Relaxed structures from a DFT study of an O vacancy near the interface of HfO2/SiO2 on Si(110)

They can include metastable forms and reference structures, such as a clean host or a free molecule. Learned potentials proposed many of the starting structures, and made any amorphous part.

A reaction's end (H6Hf34O130Si122), relaxed in r2SCAN:
292
Lattice="10.8885 0 0 0 11.549 0 -0.6497 0.8591 35.8661" pbc="T T T"
Si 2.357 5.844 0.15
Si 7.977 5.992 0.211
Si 6.655 7.96 0.22
Si 2.505 9.859 0.226
Si 6.715 3.951 0.295
Si 1.144 7.904 0.296
Si 7.852 10.019 0.303
Si 2.538 2.125 0.418
Si 1.184 0.217 0.525
Si 6.448 0.359 0.49
Si 8.051 2.034 0.476
Si 1.056 3.931 0.493
Si 3.874 5.952 2.055
Si 5.251 7.897 2.148
Si 5.306 4.061 2.226
Si 9.28 5.969 2.221
Si 10.67 7.904 2.247
Si 3.835 9.792 2.199
Si 9.273 9.839 2.232
Si 3.878 2.175 2.33
Si 5.125 0.199 2.364
Si 10.707 0.16 2.408
Si 9.379 2.089 2.379
Si 10.639 4.044 2.399
Si 2.53 5.977 4.082
Si 6.556 7.883 4.128
Si 6.578 0.178 4.205
Si 7.923 2.111 4.219
Si 2.482 2.152 4.221
Si 6.6 4.064 4.186
Si 7.949 5.987 4.163
Si 1.127 7.882 4.175
Si 2.505 9.785 4.167
Si 7.931 9.799 4.17
Si 1.186 0.178 4.261
Si 1.143 4.081 4.265
Si 5.211 0.194 6.107
Si 10.653 0.187 6.112
Si 3.865 2.132 6.118
Si 9.298 2.123 6.142
Si 5.22 4.057 6.095
Si 3.847 5.972 6.064
Si 9.289 5.982 6.102
Si 5.214 7.884 6.066
Si 10.672 7.886 6.112
Si 3.868 9.806 6.097
Si 9.291 9.803 6.104
Si 10.651 4.062 6.176
Si 6.56 0.2 8.025
Si 2.493 2.129 8.033
Si 6.563 4.048 8.027
Si 2.502 5.956 8.033
Si 7.915 5.981 8.012
Si 1.156 7.897 8.024
Si 6.533 7.884 8.007
Si 2.509 9.819 8.033
Si 7.903 9.802 8.023
Si 1.15 11.737 7.982
Si 7.928 2.128 8.071
Si 1.128 4.049 8.101
Si 10.621 11.729 9.816
Si 9.325 6.004 9.889
Si 5.15 7.875 9.926
Si 10.678 7.915 9.929
Si 9.273 9.809 9.936
Si 5.187 11.753 9.931
Si 3.81 2.133 9.986
Si 9.329 2.124 9.983
Si 5.228 4.025 9.972
Si 10.644 4.077 10.034
Si 3.827 5.922 10.005
Si 3.828 9.826 10.005
Si 1.022 11.732 11.71
Si 2.279 2.162 11.82
Si 6.778 4.021 11.772
Si 7.992 6.01 11.788
Si 1.167 7.872 11.839
Si 6.556 7.864 11.785
Si 6.606 11.776 11.787
Si 7.898 9.791 11.867
Si 2.435 9.859 11.946
Si 8.042 2.063 11.962
Si 2.466 5.94 11.975
Si 0.949 4.069 12.089
Si 5.117 0.443 13.546
Si 3.795 2.344 13.527
Si 5.308 4.12 13.506
Si 10.574 11.63 13.596
Si -0.17 7.788 13.728
Si 5.253 8.026 13.723
Si 9.332 9.641 13.739
Si 3.994 9.975 13.749
Si 3.976 6.001 13.815
Si 9.205 5.982 13.788
Si 9.154 1.877 14.101
Si 10.376 3.975 14.11
H 0.914 11.551 14.398
H 5.835 0.721 14.793
H 8.227 6.203 14.892
O 6.219 8.342 15.016
O 3.25 2.737 15.098
O 0.764 7.895 15.111
O 5.576 3.926 15.172
O 8.65 9.343 15.219
O 3.432 5.425 15.302
O 8.187 1.457 15.396
O 3.705 9.984 15.379
O 0.239 4.257 15.578
H 1.963 1.919 15.721
Si 4.069 3.997 15.85
Si 7.199 9.237 15.94
O 1.149 1.503 16.096
O 6.75 10.793 16.1
O 0.574 10.316 16.218
Si 0.908 8.739 16.468
Si 7.546 0.569 16.631
Si 3.421 9.924 16.95
Si 1.201 11.653 16.873
Si -0.097 4.429 17.138
O 2.394 8.664 17.115
O 2.704 11.325 17.338
O 4.018 3.834 17.431
O 9.453 5.327 17.371
O 7.211 8.5 17.357
O 6.493 1.425 17.542
O -0.12 8.241 17.59
O 8.706 11.614 17.63
O 10.476 3.005 17.853
O 1.102 5.169 17.933
O 4.593 9.783 18.052
O 0.299 11.96 18.206
O 7.114 5.949 18.646
Si 8.7 5.783 18.708
Si 0.385 1.979 18.776
Si 6.565 1.829 19.122
O 1.932 2.308 19.116
O 9.066 7.359 19.148
Hf 6.948 8.016 19.217
Si -0.344 8.085 19.167
O 7.318 3.227 19.291
Hf 3.71 3.713 19.389
Si 1.306 5.562 19.518
Hf 9.301 11.245 19.47
Si 4.318 9.444 19.638
O 4.833 7.865 19.689
O 5.067 2.052 19.804
O 2.887 5.563 19.773
O 0.697 7.043 19.812
O 7.904 9.703 19.818
O 7.39 0.694 19.981
O 10.505 9.491 19.971
O 9.049 5.003 20.086
O -0.302 1.554 20.198
O 2.859 9.833 20.157
O 0.614 4.431 20.433
O 5.08 4.811 20.503
O 5.425 10.092 20.618
Hf 7.058 4.582 20.719
O 6.787 6.748 21.019
Hf 1.697 1.525 21.206
O 3.099 2.993 21.199
Hf 4.577 6.659 21.447
O 9.129 11.282 21.533
Hf 7.043 10.797 21.553
Hf 10.163 4.669 21.922
O 3.271 12.048 21.897
Hf 4.69 2.104 22.031
O 3.16 7.974 22.027
O 0.82 11.228 22.006
O 6.477 3.077 22.054
O 9.632 7.446 22.072
Hf 10.067 9.437 22.21
Hf 2.564 10.013 22.161
O 8.146 5.045 22.529
O 7.862 9.21 22.551
O 5.761 11.98 22.613
O 9.523 2.916 22.761
O 3.463 5.583 22.808
Hf 7.819 7.14 22.808
O 1.082 2.232 22.913
O 1.017 8.795 22.948
O 0.593 5.565 22.973
O 5.683 7.4 23.118
Hf 10.19 0.898 23.22
Hf 1.852 6.992 23.457
O 3.821 2.899 23.767
Hf 7.654 2.934 23.754
O 3.871 10.011 23.766
O 8.297 0.989 23.884
O 9.842 10.49 23.879
O 6.037 4.696 24.442
Hf 4.067 4.836 24.547
Hf 4.957 8.487 24.639
O 6.374 10.111 24.641
Hf 5.06 11.66 24.578
O 6.102 1.883 24.769
Hf 1.983 2.286 24.795
O 8.392 6.767 24.76
O 3.393 7.141 24.844
O 0.254 1.115 25.016
O 3.217 0.744 25.279
O 2.128 4.279 25.295
O 0.735 6.804 25.362
Hf 8.358 10.524 25.408
O 8.011 3.524 25.66
Hf 7.205 5.456 26.012
O 5.916 7.081 26.016
O 9.843 9.244 26.021
Hf 9.859 7.355 26.124
O 8.912 12.023 26.491
O 4.584 9.251 26.617
O 5.383 11.81 26.646
Hf 6.488 2.346 26.725
O 3.928 5.427 26.66
Hf 1.784 5.676 26.821
O 1.654 2.024 26.902
Hf -0.055 12.049 27.045
O 7.455 9.759 27.058
O 4.435 2.56 27.165
O 8.632 6.143 27.329
Hf 3.323 0.77 27.419
O 6.26 4.289 27.381
O 1.786 10.829 27.39
Hf 4.506 7.347 27.472
O 0.182 4.643 27.571
O 2.496 7.557 27.616
Hf 5.835 10.192 27.933
O -0.06 7.381 27.983
Hf 1.153 9.037 28.259
Hf 4.438 4.174 28.404
O -0.386 1.735 28.485
O 6.823 1.734 28.543
O 2.496 4.541 28.482
O -0.482 10.432 28.465
Hf 1.078 3.025 28.708
Hf 9.807 5.655 28.972
O 4.93 6.053 29.035
O 5.422 8.497 28.957
O 4.367 11.427 29.018
O 2.672 1.803 29.269
O 8.013 11.31 29.564
O 8.277 4.622 29.73
Si 9.466 10.614 29.78
Si 7.321 1.181 29.96
O 0.217 4.316 30.136
O 1.737 8.968 30.081
O 9.078 9.149 30.24
O 4.711 3.279 30.291
Hf 4.133 1.124 30.598
O 8.376 2.186 30.63
O 9.782 6.754 30.623
Hf 5.367 7.193 30.648
O 6.064 0.912 30.933
O -0.539 11.429 30.856
Si 8.185 3.738 31.071
O 7.235 7.443 31.087
Si 8.782 7.881 31.173
O 3.993 8.38 31.369
Si 2.399 8.463 31.487
O 0.408 2.272 31.624
Si 0.058 3.863 31.702
Si 5.196 4.023 31.697
O 4.817 5.567 31.714
O 6.795 3.883 31.876
O 1.798 7.007 31.876
Si -0.26 0.855 32.098
O 9.4 4.076 32.115
O 3.276 11.746 32.106
O 1.105 4.627 32.667
O 9.037 8.374 32.696
O 1.996 9.467 32.679
O 4.409 3.057 32.77
O 9.243 1.082 32.898
Si 2.258 10.999 33.118
O 0.822 11.731 33.075
Si 1.278 6.177 33.151
O -0.193 6.618 33.633
Si 9.57 7.688 34.036
Si 4.31 3.03 34.4
O 2.256 6.403 34.449
Si 8.918 1.135 34.468
O 2.722 10.945 34.685
O 8.381 6.907 34.811
O 8.092 2.475 34.88
O 2.763 3.045 34.873
O 5.066 4.387 34.9
H 5.094 8.8 34.901
O 8.139 11.313 34.87
O 4.987 1.665 34.965
O 10.231 8.834 34.969
O -0.549 1.253 35.19
H -0.544 4.621 35.224

A reaction's end (H6Hf34O130Si122), relaxed in HSE06:
292
Lattice="10.8885 0 0 0 11.549 0 -0.6497 0.8591 35.8661" pbc="T T T"
Si 2.404 5.846 0.193
Si 8.028 5.992 0.315
Si 1.18 7.901 0.337
Si 6.723 7.968 0.29
Si 2.555 9.852 0.261
Si 6.774 3.954 0.386
Si 7.911 10.034 0.358
Si 6.508 0.378 0.543
Si 8.118 2.041 0.549
Si 2.599 2.128 0.491
Si 1.247 0.214 0.592
Si 1.119 3.932 0.565
Si 3.934 5.952 2.102
Si 5.313 7.897 2.207
Si 3.896 9.789 2.24
Si 5.36 4.056 2.302
Si 9.35 5.971 2.301
Si 10.732 7.91 2.305
Si 9.34 9.848 2.289
Si 5.19 0.195 2.421
Si 9.452 2.087 2.449
Si 3.939 2.166 2.402
Si 10.783 0.16 2.491
Si 10.707 4.046 2.472
Si 2.602 5.975 4.132
Si 8.017 5.984 4.231
Si 1.2 7.881 4.229
Si 6.628 7.882 4.181
Si 2.579 9.783 4.22
Si 8.006 9.797 4.23
Si 6.65 0.172 4.261
Si 2.551 2.144 4.292
Si 7.996 2.104 4.284
Si 1.218 4.077 4.33
Si 6.672 4.058 4.25
Si 1.257 0.172 4.354
Si 3.928 5.965 6.11
Si 5.292 7.879 6.114
Si 3.945 9.8 6.148
Si 5.29 0.184 6.168
Si 10.734 0.177 6.22
Si 3.945 2.119 6.175
Si 9.378 2.112 6.204
Si 5.297 4.046 6.156
Si 10.731 4.052 6.24
Si 9.371 5.974 6.156
Si 10.75 7.881 6.169
Si 9.369 9.798 6.165
Si 6.626 7.876 8.041
Si 2.582 2.111 8.09
Si 8.018 2.107 8.132
Si 6.653 4.031 8.079
Si 2.585 5.947 8.074
Si 8 5.967 8.057
Si 1.239 7.889 8.079
Si 2.595 9.808 8.089
Si 7.991 9.8 8.085
Si 1.232 11.725 8.11
Si 6.641 11.738 8.087
Si 1.221 4.029 8.156
Si 9.436 5.972 9.909
Si 3.899 2.119 10.034
Si 9.422 2.096 10.044
Si 5.315 4.009 10.014
Si 3.919 5.912 10.034
Si -0.134 7.906 9.981
Si 5.254 7.863 9.951
Si 3.926 9.807 10.048
Si 9.366 9.81 10
Si -0.15 11.709 9.997
Si 5.276 11.739 10.002
Si -0.149 4.047 10.085
Si 6.734 7.84 11.749
Si 6.873 4 11.802
Si 8.114 5.966 11.795
Si 2.37 2.167 11.857
Si 1.237 7.853 11.89
Si 8.022 9.805 11.938
Si 1.175 11.71 11.916
Si 6.671 11.758 11.881
Si 8.126 2.037 12.006
Si 2.521 5.917 11.971
Si 2.549 9.804 11.993
Si 1.008 4.05 12.157
Si 5.347 4.097 13.48
Si 5.144 0.408 13.633
Si 3.844 2.327 13.585
Si 5.424 7.944 13.633
Si 4.151 9.855 13.738
Si 4.047 5.998 13.76
Si 9.274 5.976 13.815
Si -0.107 7.777 13.782
Si 9.463 9.683 13.831
Si -0.09 11.671 13.875
Si 9.235 1.855 14.138
Si 10.423 3.976 14.205
H 5.824 0.689 14.898
H 8.275 6.22 14.888
O 6.402 8.219 14.919
O 3.27 2.789 15.097
O 5.593 3.971 15.165
O 0.771 7.824 15.2
O 8.214 1.254 15.303
O 3.481 5.484 15.254
O 8.723 9.332 15.268
O 3.983 9.507 15.353
O 0.293 4.265 15.667
Si 4.063 4.046 15.813
H 7.147 3.908 15.918
Si 7.249 9.157 15.913
Si 1.016 11.523 15.957
O 6.767 10.696 16.124
O 8.032 3.821 16.305
O 0.282 10.156 16.441
O 2.584 11.328 16.374
Si 7.578 0.481 16.59
Si 0.832 8.649 16.578
Si 3.358 9.949 16.753
O 0.533 1.178 16.893
O 2.337 8.75 17.146
H 7.862 3.446 17.174
Si -0.045 4.517 17.217
O 7.168 8.426 17.333
O 4.047 3.935 17.4
O 6.527 1.375 17.481
O 9.628 5.548 17.48
O 8.757 11.593 17.61
O -0.08 8.021 17.718
O 10.456 3.167 18.014
O 1.216 5.165 18.027
O 4.34 10.096 18.034
Si 0.506 1.897 18.317
O 7.11 5.88 18.626
Si 8.7 5.795 18.739
O 1.952 2.265 18.962
Si 6.497 1.79 19.061
O 7.278 3.173 19.248
O 8.972 7.36 19.25
Hf 6.845 7.937 19.176
Hf 3.635 3.715 19.312
Si 10.477 8.011 19.27
Hf 9.126 11.134 19.469
O -0.092 0.979 19.552
Si 1.278 5.544 19.625
O 4.759 7.992 19.593
Si 4.18 9.565 19.578
O 4.993 2.057 19.701
O 7.703 9.64 19.836
O 7.272 0.639 19.939
O 2.859 5.616 19.9
O 0.584 6.971 19.988
O 10.382 9.451 19.995
O 8.999 4.964 20.095
O 2.7 9.823 20.131
O 5.017 4.768 20.439
O 0.587 4.373 20.488
O 5.217 10.223 20.625
Hf 6.987 4.549 20.677
Hf 1.593 1.46 21.038
O 6.646 6.71 20.981
O 2.987 2.948 21.091
Hf 4.429 6.64 21.346
Hf 6.892 10.778 21.547
O 9.013 11.3 21.509
O 3.152 12.042 21.781
Hf 10.086 4.666 21.925
Hf 4.575 2.105 21.952
O 6.382 3.059 22.016
O 3.061 7.974 21.998
O 0.698 11.218 21.977
O 9.52 7.457 22.111
Hf 2.459 10.005 22.131
Hf 9.958 9.441 22.228
O 8.052 5.036 22.493
O 7.749 9.211 22.538
O 5.644 12.01 22.607
O 9.431 2.893 22.692
O 0.998 2.168 22.794
O 3.398 5.588 22.764
Hf 7.695 7.121 22.792
O 0.925 8.796 22.939
O 0.509 5.563 22.984
O 5.579 7.409 23.073
Hf 10.119 0.891 23.228
Hf 1.767 6.993 23.437
O 3.746 2.901 23.685
Hf 7.551 2.916 23.732
O 3.776 10.02 23.737
O 8.218 1 23.879
O 9.754 10.503 23.881
O 5.968 4.686 24.431
Hf 4.003 4.85 24.504
Hf 4.87 8.489 24.598
O 6.271 10.123 24.626
Hf 4.958 11.676 24.558
Hf 1.9 2.3 24.709
O 8.309 6.728 24.735
O 6.031 1.877 24.789
O 3.319 7.108 24.813
O 0.19 1.154 24.992
O 3.122 0.786 25.236
O 2.084 4.279 25.244
O 0.677 6.808 25.352
Hf 8.258 10.54 25.415
O 7.933 3.523 25.63
Hf 7.134 5.447 26
O 5.847 7.085 25.982
O 9.671 9.202 25.983
Hf 9.783 7.328 26.103
O 8.892 12.027 26.466
O 3.886 5.412 26.637
O 4.486 9.226 26.58
O 5.235 11.807 26.62
Hf 6.432 2.346 26.733
Hf 1.749 5.675 26.784
O 1.592 2.058 26.868
Hf -0.102 12.077 27.041
O 7.347 9.866 27.086
O 4.402 2.563 27.205
O 8.575 6.131 27.31
Hf 3.239 0.808 27.395
O 6.221 4.275 27.397
Hf 4.442 7.336 27.447
O 1.724 10.839 27.362
O 0.14 4.686 27.563
O 2.429 7.539 27.594
Hf 5.685 10.207 27.9
O -0.149 7.433 27.972
Hf 1.107 9.043 28.265
Hf 4.393 4.19 28.421
O 6.836 1.629 28.498
O -0.427 1.767 28.471
O 2.455 4.559 28.458
O -0.496 10.465 28.49
Hf 1.031 3.057 28.689
O 5.318 8.506 28.926
Hf 9.761 5.686 28.971
O 4.896 6.068 29.02
O 4.272 11.44 28.999
O 2.623 1.839 29.253
O 8.251 4.629 29.721
O 8.06 11.305 29.682
Si 9.526 10.661 29.857
Si 7.313 1.163 29.957
O 0.189 4.351 30.126
O 1.738 8.955 30.068
O 4.665 3.3 30.327
O 9.247 9.201 30.389
Hf 4.095 1.143 30.577
O 8.326 2.203 30.634
O 9.714 6.757 30.634
Hf 5.351 7.234 30.627
O 6.019 0.913 30.883
O -0.453 11.509 30.881
O 7.212 7.592 31.022
Si 8.167 3.754 31.066
Si 8.776 7.918 31.216
O 3.982 8.399 31.378
Si 2.39 8.496 31.493
O 0.425 2.333 31.646
Si 0.047 3.913 31.698
Si 5.186 4.056 31.72
O 4.831 5.604 31.698
O 6.784 3.916 31.873
O 1.785 7.059 31.925
Si -0.213 0.916 32.142
O 9.385 4.098 32.101
O 3.3 11.791 32.128
O 1.99 9.534 32.65
O 1.101 4.672 32.656
O 4.436 3.129 32.841
O 8.974 8.304 32.775
O 9.298 1.122 32.957
Si 2.287 11.04 33.141
O 0.876 11.813 33.122
Si 1.287 6.202 33.188
O -0.18 6.616 33.689
Si 9.577 7.667 34.105
Si 8.974 1.147 34.531
Si 4.371 3.07 34.468
O 2.272 6.408 34.482
O 2.748 10.931 34.704
O 8.426 6.877 34.915
O 8.179 11.331 34.915
O 5.053 1.702 35.021
O 8.164 2.49 34.956
O 2.831 3.071 34.956
O 5.132 4.414 34.982
O -0.628 8.821 35.015
H 5.175 8.795 34.963
O -0.506 1.229 35.275
H -0.478 4.615 35.296

A reaction's end (H6Hf34O130Si122), relaxed in HSE06:
292
Lattice="10.8885 0 0 0 11.549 0 -0.6497 0.8591 35.8661" pbc="T T T"
Si 2.357 5.848 0.176
Si 6.661 7.962 0.245
Si 2.511 9.855 0.24
Si 6.723 3.953 0.333
Si 7.98 5.993 0.256
Si 1.139 7.904 0.318
Si 7.852 10.026 0.319
Si 2.544 2.129 0.441
Si 1.194 0.215 0.545
Si 6.453 0.369 0.507
Si 8.062 2.035 0.498
Si 1.064 3.933 0.522
Si 3.877 5.954 2.075
Si 5.253 7.897 2.167
Si 3.839 9.791 2.213
Si 9.276 9.846 2.245
Si 5.304 4.06 2.251
Si 9.287 5.973 2.253
Si 10.669 7.911 2.267
Si 5.126 0.2 2.378
Si 10.716 0.161 2.426
Si 9.388 2.089 2.401
Si 3.879 2.174 2.353
Si 10.642 4.047 2.422
Si 2.531 5.979 4.094
Si 6.558 7.884 4.142
Si 6.581 0.179 4.213
Si 7.924 2.112 4.23
Si 2.48 2.152 4.238
Si 6.602 4.064 4.202
Si 7.947 5.988 4.182
Si 1.13 7.884 4.188
Si 2.508 9.786 4.178
Si 7.931 9.801 4.179
Si 1.189 0.178 4.279
Si 1.146 4.083 4.283
Si 5.21 0.194 6.11
Si 10.649 0.187 6.12
Si 3.866 2.132 6.126
Si 9.297 2.123 6.15
Si 5.218 4.057 6.102
Si 3.848 5.972 6.071
Si 9.289 5.983 6.112
Si 5.213 7.884 6.074
Si 10.67 7.887 6.117
Si 3.87 9.806 6.103
Si 9.29 9.803 6.108
Si 10.649 4.062 6.186
Si 6.56 0.199 8.021
Si 2.49 2.129 8.035
Si 6.561 4.047 8.029
Si 2.498 5.955 8.032
Si 7.912 5.979 8.014
Si 1.156 7.896 8.023
Si 6.532 7.883 8.012
Si 2.506 9.818 8.032
Si 7.9 9.802 8.022
Si 1.149 11.737 7.983
Si 7.925 2.127 8.074
Si 1.126 4.048 8.103
Si 10.62 11.727 9.814
Si 9.326 6.002 9.882
Si 5.141 7.873 9.921
Si 10.676 7.913 9.923
Si 9.275 9.807 9.927
Si 5.178 11.75 9.917
Si 3.805 2.131 9.983
Si 9.328 2.121 9.98
Si 5.219 4.024 9.964
Si 10.642 4.074 10.031
Si 3.82 5.92 10.001
Si 3.821 9.824 10.001
Si 1.018 11.731 11.708
Si 2.279 2.16 11.817
Si 6.774 4.02 11.75
Si 7.984 6.009 11.769
Si 1.163 7.868 11.831
Si 6.551 7.863 11.774
Si 7.89 9.787 11.845
Si 6.6 11.77 11.762
Si 8.026 2.059 11.943
Si 2.425 9.855 11.937
Si 2.461 5.936 11.967
Si 0.946 4.065 12.08
Si 5.116 0.432 13.52
Si 3.807 2.343 13.515
Si 5.311 4.122 13.488
Si 10.547 11.631 13.576
Si -0.188 7.783 13.71
Si 5.25 8.025 13.713
Si 9.315 9.637 13.716
Si 3.988 9.97 13.73
Si 3.979 5.995 13.798
Si 9.194 5.974 13.762
Si 9.132 1.876 14.077
Si 10.359 3.968 14.081
H 0.866 11.568 14.403
H 5.852 0.679 14.761
H 8.221 6.187 14.871
O 6.201 8.352 15.011
O 3.273 2.732 15.086
O 5.586 3.934 15.149
O 0.733 7.883 15.097
O 8.629 9.339 15.189
O 3.443 5.419 15.282
O 8.182 1.46 15.383
O 3.699 9.988 15.359
O 0.196 4.243 15.557
H 2.01 1.902 15.719
Si 4.084 3.996 15.832
Si 7.19 9.242 15.929
O 1.194 1.485 16.081
O 6.756 10.8 16.099
O 0.596 10.307 16.185
Si 0.905 8.73 16.445
Si 7.553 0.575 16.623
Si 3.418 9.898 16.927
Si 1.219 11.637 16.854
Si -0.131 4.409 17.117
O 2.395 8.636 17.072
O 7.204 8.506 17.346
O 2.708 11.292 17.339
O 4.031 3.833 17.411
O 9.414 5.293 17.362
O 6.505 1.432 17.536
O -0.116 8.26 17.581
O 8.711 11.624 17.621
O 10.474 2.979 17.826
O 1.059 5.16 17.906
O 4.579 9.745 18.035
O 0.306 11.946 18.175
O 7.103 5.955 18.646
Si 0.392 1.961 18.746
Si 8.685 5.777 18.699
Si 6.573 1.83 19.115
O 1.93 2.298 19.098
O 9.062 7.354 19.118
Hf 6.945 8.02 19.205
Si 10.54 8.079 19.151
O 7.315 3.23 19.291
Hf 3.712 3.711 19.367
Si 1.281 5.542 19.487
Hf 9.302 11.238 19.457
Si 4.318 9.432 19.626
O 2.86 5.532 19.724
O 4.828 7.855 19.689
O 5.077 2.051 19.795
O 0.685 7.027 19.787
O 7.914 9.7 19.81
O 7.396 0.693 19.968
O 10.501 9.477 19.965
O 9.032 5.009 20.081
O -0.292 1.53 20.165
O 2.874 9.83 20.163
O 0.59 4.425 20.415
O 5.065 4.82 20.499
O 5.448 10.078 20.576
Hf 7.044 4.586 20.713
O 6.782 6.755 21.017
Hf 1.692 1.515 21.189
O 3.099 2.975 21.17
Hf 4.584 6.668 21.454
Hf 7.047 10.794 21.535
O 9.129 11.277 21.521
Hf 10.154 4.67 21.913
O 3.262 12.045 21.896
Hf 4.687 2.097 22.013
O 3.167 7.978 22.038
O 0.816 11.223 21.997
O 6.467 3.083 22.055
O 9.627 7.453 22.084
Hf 10.064 9.44 22.208
Hf 2.56 10.011 22.163
O 8.14 5.049 22.512
O 7.857 9.213 22.545
O 5.755 11.973 22.601
O 9.518 2.924 22.766
O 3.46 5.587 22.799
Hf 7.817 7.138 22.806
O 1.077 2.218 22.897
O 1.018 8.792 22.941
O 0.59 5.568 22.952
O 5.686 7.393 23.12
Hf 10.186 0.898 23.225
Hf 1.848 6.986 23.451
O 3.819 2.898 23.749
Hf 7.645 2.924 23.754
O 3.864 10.007 23.769
O 8.292 0.992 23.867
O 9.841 10.495 23.876
O 6.031 4.689 24.452
Hf 4.062 4.837 24.537
Hf 4.951 8.481 24.639
O 6.358 10.106 24.645
Hf 5.047 11.657 24.569
O 6.104 1.866 24.78
Hf 1.981 2.287 24.778
O 8.385 6.735 24.757
O 3.393 7.121 24.84
O 0.26 1.124 25.01
O 3.209 0.755 25.27
O 2.139 4.276 25.285
O 0.739 6.788 25.357
Hf 8.348 10.512 25.412
O 7.994 3.515 25.66
Hf 7.195 5.443 26.016
O 5.912 7.078 26.017
O 9.789 9.202 25.999
Hf 9.855 7.322 26.117
O 8.942 12.006 26.468
O 4.566 9.231 26.605
O 5.339 11.8 26.637
Hf 6.479 2.337 26.733
O 3.933 5.415 26.662
Hf 1.793 5.67 26.815
O 1.656 2.03 26.896
Hf -0.045 12.057 27.042
O 7.433 9.807 27.078
O 4.444 2.552 27.199
O 8.635 6.127 27.324
Hf 3.311 0.777 27.414
O 6.264 4.273 27.397
O 1.781 10.824 27.383
Hf 4.497 7.338 27.469
O 0.187 4.658 27.579
O 2.487 7.544 27.611
Hf 5.793 10.195 27.921
O -0.073 7.392 27.981
Hf 1.152 9.033 28.268
Hf 4.442 4.18 28.417
O -0.379 1.749 28.472
O 6.86 1.661 28.518
O 2.5 4.539 28.477
O -0.462 10.446 28.482
Hf 1.079 3.033 28.706
O 5.383 8.502 28.948
Hf 9.805 5.66 28.979
O 4.931 6.059 29.036
O 4.347 11.426 29.013
O 2.668 1.806 29.271
O 8.062 11.299 29.638
O 8.281 4.623 29.733
Si 9.526 10.639 29.824
Si 7.338 1.164 29.963
O 0.218 4.32 30.141
O 1.76 8.952 30.079
O 4.707 3.283 30.312
O 9.209 9.176 30.327
Hf 4.132 1.124 30.593
O 8.365 2.193 30.634
O 9.759 6.75 30.632
Hf 5.374 7.214 30.643
O 6.061 0.906 30.908
O -0.467 11.478 30.868
O 7.239 7.531 31.037
Si 8.187 3.742 31.073
Si 8.796 7.899 31.194
O 3.999 8.379 31.389
Si 2.407 8.476 31.498
O 0.425 2.303 31.665
Si 0.06 3.886 31.712
Si 5.204 4.036 31.71
O 4.847 5.582 31.707
O 6.801 3.891 31.878
O 1.793 7.037 31.915
Si -0.229 0.883 32.131
O 9.4 4.085 32.114
O 3.298 11.769 32.127
O 1.103 4.656 32.672
O 9 8.331 32.739
O 2.004 9.504 32.663
O 4.421 3.096 32.802
O 9.266 1.084 32.922
Si 2.28 11.019 33.134
O 0.855 11.768 33.109
Si 1.278 6.195 33.18
O -0.191 6.619 33.673
Si 9.562 7.673 34.075
Si 4.323 3.055 34.428
Si 8.924 1.132 34.489
O 2.254 6.413 34.478
O 2.731 10.929 34.702
O 8.108 2.474 34.909
O 2.779 3.063 34.907
O 5.078 4.404 34.937
O 8.388 6.89 34.863
H 5.11 8.794 34.922
O 8.129 11.319 34.882
O 4.997 1.687 34.987
O 10.226 8.826 34.995
O -0.552 1.231 35.224
H -0.532 4.624 35.252
